First-principles data

Q: What does HSE give for CuBe4N3 (R-3m)?
A: The calculated band gap is 2.0 eV.

Task: estimate the r²SCAN result for Ti2GeSi3 (C2).
Answer: volume 14 Å³ per atom

Q: What does r²SCAN+rVV10 give for YTe3 (001) (P2_1/m)?
A: The work function is 5.6 eV.

Q: What does r²SCAN+U give for CuK5O4 (P2_1/c)?
A: The calculated band gap is 1.4 eV.